Crystal	Space group	Theory	Remark	Net magnetic moment [μB per atom]
Hf16Ni31InAl16	I-4m2	r2SCAN	-	0.0
Co20TaSe42	R-3, rhombohedral	r²SCAN+rVV10	-	0.0
IrSiTe3	R-3, rhombohedral	HSE06+D3	-	0.0
Cd14SnSe16	Pma2, orthorhombic	r²SCAN+rVV10	-	0.0
VOs	Pm-3m	r2SCAN	-	0.4
La4Pd2HfTe8	I-4, tetragonal	r²SCAN+rVV10	-	0.0
Mg15SnAs8N24	P1, triclinic	r²SCANh	-	0.0
Na6(BO4)(BO3)	P-1	HSE06	-	0.0
HgZnGa3As3Se2	Cc, monoclinic	r2SCAN	-	0.0
SrMgSbF	R-3m, rhombohedral	r²SCAN+rVV10	-	0.0
Zr3WRe5	R-3m, rhombohedral	r2SCAN	-	0.0
Y15ThO24	R-3, rhombohedral	r2SCAN	the magnetic order is undecided	0.0
Cu2TaPdTe4	P-42m, tetragonal	r2SCAN	the magnetic order is undecided	0.0
Ta2SnC	P6_3/mmc, hexagonal	r2SCAN	-	0.0
RbIn9As8Te2	R3m, rhombohedral	r²SCAN+rVV10	-	0.0
TmRh2Ge2	I4/mmm, tetragonal	r2SCAN	4f moments left out	0.0
Y4MgI	P-6m2, hexagonal	r2SCAN	-	0.1
BaSbF7	P-1	r2SCAN	-	0.0
ThMn2B2C	I4/mmm, tetragonal	r2SCAN	-	0.0
YAg5Te4	P-1, triclinic	r²SCAN+rVV10	-	0.0
ZrTaWC3	C2/m, monoclinic	r2SCAN	-	0.0
Cd(OH)2	Cm	r2SCAN	-	0.0
MnSc2O4	Cmcm	r²SCAN+U	-	0.0
LuZrSn	P4/nmm	r2SCAN	-	0.0